{"compound": "BiInCuZr (100) surface", "space_group": "P4/nmm, tetragonal", "system": "6.3 Å film", "method": "optB88-vdW", "remark": "doubtful: it includes the strain energy of another functional's geometry", "surface energy σ [J/m²]": 1.0}
{"compound": "LaAu", "space_group": "Pm-3m", "system": "(110) surface, 5.3 Å film", "method": "PBEsol", "surface energy σ [J/m²]": 0.8}